gaseous SiMe(OMe), name: methoxo(methyl)silicon; G0W0@ωB97X-D3(BJ)//ωB97X-D3(BJ) (remark: not checked against measurements); binding energy of the occupied level numbered 9 from the HOMO, degenerate sets counted once: 22.2 eV; binding energy of the occupied level numbered 10 from the HOMO, degenerate sets counted once: 22.9 eV; binding energy of the occupied level numbered 11 from the HOMO, degenerate sets counted once: 31.2 eV